Computed values

Task: estimate the GGA-PBEsol result for the (110) AuSrBa4 surface (P21/m) (slab thickness = 10.6 Å).
Answer: γ_surf 0.34 J m⁻²